Computed values

Sn2Ge5 (space group Cm), As substituting for Ge (site 3 of 10), 1 in 30 by r2SCAN (remark: doubtful) => substitutional energy 0.16 eV
ScSbSe$_2$Te (space group P1), bromine replacing tellurium (next to 2 Sb and 1 Sc), 1-in-6 replacement by r²SCAN+D3(BJ)-ATM => substitutional energy 0.07 eV
MnIrPtGa (space group I-4m2), Au substituting for Ir, 1 in 8 by PET-OMat-S (machine-learned potential) => substitutional energy 0.51 eV
NiRu$_2$Sc$_3$ (space group P4/mmm), manganese replacing nickel, 1-in-4 replacement by WC (remark: doubtful: it includes the strain energy of another functional's geometry) => substitutional energy 1.35 eV
MoTiSTe$_3$ (space group P3m1), vanadium replacing titanium, 1-in-4 replacement by rVV10 => substitutional energy 1.20 eV
Ga5AlN4As2 (space group Cm), Sb substituting for N (site 2 of 4), 1 in 12 by SevenNet-l3i5+D3(BJ) (machine-learned potential) => substitutional energy 1.92 eV
BaIrGa2 (space group P63/mmc), Pb substituting for Ga, 1 in 16 by PBEsol => substitutional energy 0.65 eV
A15 IrTi$_3$, rhodium replacing iridium, 1-in-8 replacement by N12 => substitutional energy 0.67 eV
Al$_2$ZnCu$_4$Ti (space group P4/mmm), lithium replacing zinc, 1-in-4 replacement by PBEsol => substitutional energy -0.19 eV
Ba3RuFe2O9 (space group P-3m1), Co substituting for Fe, 1 in 4 by r2SCAN => substitutional energy 1.51 eV
MnAl12 (space group Im-3), In substituting for Al, 1 in 24 by PBEsol => substitutional energy 0.64 eV
La$_4$AsTe$_3$ (space group Cmmm), bromine replacing tellurium (site 2 of 2), 1-in-12 replacement by r2SCAN => substitutional energy 0.46 eV
Co$_3$Ru$_3$Ta$_2$ (space group P$\bar{4}$m2), iron replacing cobalt (next to 4 Co, 4 Ru and 4 Ta), 1-in-12 replacement by r2SCAN => substitutional energy -0.83 eV
Ni$_2$Pt$_2$TiHf$_2$As$_4$ (space group Pm), palladium replacing nickel (9-fold site), 1-in-6 replacement by HSE06 => substitutional energy -0.03 eV
Mo$_2$W$_2$S$_7$Te (space group Pm), bismuth replacing molybdenum (next to 5 S and 1 Te), 1-in-4 replacement by HSE06+D3(BJ) => substitutional energy 6.65 eV
InBi (space group P4/nmm), Sn substituting for Bi, 1 in 16 by r2SCAN (remark: doubtful: it relaxed to a cell whose proportions differ from the given one's by over 8%) => substitutional energy 0.48 eV
IrZr$_3$N (space group Cmcm), hafnium replacing zirconium (15-fold site), 1-in-18 replacement by r2SCAN => substitutional energy -0.06 eV
β-strontium orthosilicate (space group P2$_1$/c), hafnium replacing strontium (8-fold site), 1-in-8 replacement by SCAN+rVV10 (remark: doubtful: it includes the strain energy of another functional's geometry) => substitutional energy 4.76 eV
Sn$_6$Nb$_6$Ca (space group P6/mmm), aluminum replacing tin (site 2 of 3), 1-in-18 replacement by HSE06 => substitutional energy 0.49 eV
Sc$_2$SbTe (space group R$\bar{3}$m), zirconium replacing scandium, 1-in-14 replacement by PET-OMAD-S (machine-learned potential) => substitutional energy 0.97 eV
Sb$_4$S$_2$SeTe$_3$ (space group P1), bromine replacing selenium, 1-in-4 replacement by LDA (remark: doubtful: it includes the strain energy of another functional's geometry) => substitutional energy -0.25 eV
Rh$_3$Ti (space group Pm$\bar{3}$m), palladium replacing rhodium, 1-in-24 replacement by PBEsol => substitutional energy 0.02 eV
Zr$_3$SSe$_5$ (space group P3m1), tin replacing zirconium (site 1 of 3), 1-in-12 replacement by optB88-vdW (remark: doubtful: it includes the strain energy of another functional's geometry) => substitutional energy 4.14 eV
RbH$_3$O$_2$ (space group Cmc2$_1$), potassium replacing rubidium, 1-in-6 replacement by SOGGA (remark: doubtful: it includes the strain energy of another functional's geometry) => substitutional energy -0.02 eV